{"formula": "ordered Cd0.5Zn0.5GeO2", "sg": "P4mm", "case": "at p = 3 GPa", "xc": "DFT (LDA)", "density of electronic states g(E) within roughly 0.4 eV on either side of the Fermi level [states/eV per atom]": 0.090}
{"formula": "ordered Cd0.5Zn0.5S", "sg": "P3m1", "case": "ε_biax = +1% in the (0001) plane", "xc": "DFT-PBEsol", "lattice strain perpendicular to the (0001) planes [%]": -0.734}